Crystal	Case	Method	Remark	Result
amorphous form of InGaZnO4	Ga atom (bonded to 5 O; to 4 O without the defect; 3.93 Å from the defect) at interstitial H (charge -1; as a hydroxyl; nearest metals Zn at 2.2 Å, Ga at 2.4 Å, Ga at 2.6 Å, In at 2.7 Å and Ga at 3.1 Å)	LAK on r2SCAN geometries	such values missed their lab check; a learned potential made the glass; the structure isn't a minimum in HSE06; metals trap two of the electrons, and in HSE06 such forms are almost never as stable as charge +1; includes a lasting rearrangement of the glass	⁷¹Ga quadrupolar coupling constant C_Q -12.0 MHz
amorphous In-Ga-Zn oxide (In:Ga:Zn = 1:3:2)	Ga atom (neighbours O at 1.83, 1.85, 1.97 and 2.23 Å; H at 1.56 Å; nearest metal Zn at 3.02 Å; 1.56 Å from the defect) at an O vacancy holding two H (charge 0; as two H on metals; the missing O was bonded to 2 Ga and 1 Zn; nearest metals Ga at 1.9 Å, Ga at 2.0 Å, Zn at 2.2 Å, Ga at 3.1 Å and Ga at 3.2 Å)	LAK on r2SCAN geometries	such values missed their lab check; a learned potential made the glass	⁷¹Ga quadrupolar coupling constant C_Q 26.5 MHz; ηQ 0.78
a-InGaZnO (In:Ga:Zn = 2:2:1)	Ga atom (bonded to 4 O at 1.83 to 1.92 Å), defect-free, quenched sample 3	r2SCAN with semicore states	such values missed their lab check; a learned potential made the glass	⁷¹Ga quadrupolar coupling constant C_Q 24.9 MHz
a-InGaO (In:Ga = 1:2)	Ga atom (bonded to 4 O at 1.82 to 1.85 Å), defect-free, quenched sample 2	HSE06 on r2SCAN geometries	such values missed their lab check; a learned potential made the glass	⁷¹Ga quadrupolar coupling constant C_Q -12.0 MHz
amorphous form of Ga2O3	Ga atom (bonded to 5 O; 3.06 Å from the defect) at interstitial H (charge +1; as a hydroxyl; nearest metals Ga at 2.5 Å, Ga at 2.7 Å, Ga at 2.8 Å, Ga at 2.8 Å and Ga at 2.8 Å)	LAK on r2SCAN geometries	such values missed their lab check; a learned potential made the glass; the sign means little, as η is near 1	⁷¹Ga quadrupolar coupling constant C_Q 10.9 MHz
amorphous In-Ga-Zn oxide (In:Ga:Zn = 4:2:3)	Ga atom (bonded to 4 O at 1.84 to 1.88 Å), defect-free, quenched sample 3	r²SCAN	such values missed their lab check; a learned potential made the glass	⁷¹Ga quadrupolar coupling constant C_Q 17.8 MHz; ηQ 0.26
a-InGaZnO (In:Ga:Zn = 2:3:1)	Ga atom (bonded to 4 O; to 5 O without the defect; 1.99 Å from the defect) at an O vacancy (charge 0; the missing O was bonded to 1 In and 3 Ga; nearest metals In at 1.8 Å, Ga at 2.0 Å, Ga at 2.3 Å, Ga at 2.3 Å and Zn at 3.5 Å)	HSE06 on r2SCAN geometries	such values missed their lab check; a learned potential made the glass	⁷¹Ga quadrupolar coupling constant C_Q -26.6 MHz